First-principles data

r2SCAN+rVV10 gives fluorinated monoclinic ZrO2 (001) slab, 7.5 bridging F per nm², 3.7 O per nm² replaced by 2 F each (1.07 nm² cell) a q_Zr from Bader analysis before modification, averaged over surface Zr that will bond to 1 added F of 2.72 e, a Q_Bader (mean, after modification) of surface Zr bonded to 1 added F of 2.77 e, an average length of intact back bonds to F and O before modification, for surface Zr that bonds to 1 added F of 2.184 Å and a mean bond length of the unbroken Zr–F and Zr–O backbonds after surface modification (surface Zr bound to 1 of the added F atoms) of 2.114 Å. r2SCAN+rVV10 predicts that GaN(0001) carrying 0.75 F per outermost Ga atom, with 2.9 N/nm² each replaced by 3 F (1.05 nm² cell) (remark: a rebuilt layer, which a real surface needn't reach; the polar slab has an unscreened field) has a q_Ga from Bader analysis before modification, averaged over surface Ga that will bond to 1 added F of 1.73 e, a Q_Bader (mean, after modification) of surface Ga bonded to 1 added F of 1.80 e, an average length of intact back bonds to F and N before modification, for surface Ga that bonds to 1 added F of 1.968 Å and a mean bond length of the unbroken Ga–F and Ga–N backbonds after surface modification (surface Ga bound to 1 of the added F atoms) of 1.999 Å.